Calculated properties

Task: estimate the ωB97M-V//ωB97X-D3(BJ) result for the gas-phase dissociation ZnEt(nPr) → Zn(nPr) + C2H5 (remark: not checked against measurements).
Answer: energy required to break the bond at T = 0 K 2.82 eV